First-principles data

crystal & functional & ΔE (segregation) [eV] \\
\hline
Al with 0.11% Ca, 200 nm grains and Σ5(310) boundaries & PBE & -1.51 \\